First-principles data

With BEEF-vdW, we obtain for hexagonal Sn2In3AlMn6Zr in P-6m2, No. 187 (remark: doubtful: it includes the strain energy of another functional's geometry) a ΔE_mix vs. P-6m2 ZrMn6AlSn5 and P-6m2 ZrMn6AlIn5 of 37.52 meV per atom.